DFT results

bond-breaking step that turns adsorbed Hf(NH2)I2 into adsorbed Hf(NH)I2 plus hydrogen adatom on Hf/N-terminated HfN(100); r2SCAN+rVV10//rev-vdW-DF2 (remark: the same calculation in rev-vdW-DF2 missed its lab check; the program warned about an electronic state; the barrier may be too low, as DFT didn't follow the whole path); activation barrier relative to the adsorbed reactant: 0.66 eV
single gas-phase pair of neutral He and Tl atoms, lowest state found, classical two-body scattering using the repulsive portion of V(R), COM collision energy; scalar-relativistic r2SCAN (remark: not checked against measurements); momentum-transport cross section for collisions at 100 eV: 1.93 Å²; momentum-transport cross section for collisions at 300 eV: 0.984 Å²; momentum-transport cross section for collisions at 1000 eV: 0.422 Å²; momentum-transport cross section for collisions at 3000 eV: 0.168 Å²
gaseous SiHCl2Br, name: bromodichlorosilane; ωB97X-D3(BJ); smallest ∠(Cl–Si–H): 109 degrees; ∠(Cl–Si–H)_max: 110 degrees
an O vacancy near the interface of SiO2 on Si(001), 5.9 Å into the amorphous SiO2 from interface 1, total charge 0, reaction: Si-Si + HF → Si-F + H-Si; r2SCAN + transition-state theory with a kT/h prefactor (remark: one path at one site in one model; not checked against measurements); order of magnitude, log10(k/s⁻¹), of the forward rate with zero-point vibrational energy correction at 125 °C: 6.3; order of magnitude, log10(k/s⁻¹), of the forward rate with zero-point vibrational energy correction at 400 °C: 9.3; log10(k_rev/s⁻¹) with zero-point energy correction at 125 °C: -18.9; log10(k_rev/s⁻¹) with zero-point energy correction at 400 °C: -5.7
amorphous In-Ga-Zn oxide (In:Ga:Zn = 1:1:2), O atom (neighbours Ga at 1.83 Å (which has 4 O), Zn at 2.16 Å (5 O), Zn at 2.18 Å (5 O), In at 2.19 Å (5 O); 3.35 Å from the defect) at an O vacancy (charge +2; the missing O was bonded to 2 In and 2 Zn; nearest metals Zn at 1.7 Å, In at 2.6 Å, Ga at 3.0 Å, Zn at 3.1 Å and Zn at 3.2 Å); r²SCAN (remark: such values missed their lab check; a learned potential made the glass; includes a lasting rearrangement of the glass); nuclear quadrupole coupling constant C_Q of ¹⁷O: 3.39 MHz; quadrupolar asymmetry parameter ηQ: 0.65
(101) surface of α-cristobalite SiO2 with a single-silanol density of 4.9 nm⁻², C atom (in a molecule with no bond to the surface; bonded to 3 H and C) of intact adsorbed MeCHO, surface coverage 0.61 nm⁻²; r2SCAN on r2SCAN+rVV10 geometries (remark: at best metastable, as a reacted form is lower); initial-state Bader charge of C (no core hole): -0.01 e; Bader atomic charge q(C) in the core-hole final state, hole charge counted: -1.13 e; change in adsorbate Bader electron population from the ground state to the core-hole state (overestimates electron transfer): 0.07
thermal-mode ALD of CoSi2, step 1 Co(CH2CHCH2)(CO)3, step 2 Si2Cl6, step 3 H2, on the Si-terminated CoSi2(111) growth surface, doses: 10 Pa for 2 s then 100 Pa for 10 s then 100 Pa for 10 s, with 5 s purges; a mean-field microkinetic model on optB88-vdW//rev-vdW-DF2 (worse than guessing on published processes) (remark: this model missed its lab check; growth from the precursor alone may be false; the model has no sink for the precursor's carbon, so any that stays limits growth; unlimited, CVD-like growth from an endless supply of gas, off the film's composition, with solid C favoured); net growth per cycle (GPC) of Co at 300 °C: 0.54 atoms/nm²; net growth per cycle (GPC) of Si at 300 °C: 0.21 atoms/nm²; net growth per cycle (GPC) of Co at 400 °C: 9.4 atoms/nm²; net growth per cycle (GPC) of Si at 400 °C: 0.54 atoms/nm²
rutile GeO2, tin substitutional on germanium, charge state 0, 1×10²⁰ defects per cm³; r2SCAN + T-matrix and Boltzmann transport (remark: this method missed its lab check); mean phonon-defect scattering rate τ⁻¹ at a frequency of 1.5 THz: 0.18 ns⁻¹; mean phonon-defect scattering rate τ⁻¹ at a frequency of 2 THz: 0.60 ns⁻¹; mean phonon-defect scattering rate τ⁻¹ at a frequency of 3 THz: 5.8 ns⁻¹; mean phonon-defect scattering rate τ⁻¹ at a frequency of 4 THz: 73 ns⁻¹; mean phonon-defect scattering rate τ⁻¹ at a frequency of 6 THz: 40 ns⁻¹; mean phonon-defect scattering rate τ⁻¹ at a frequency of 8 THz: 39 ns⁻¹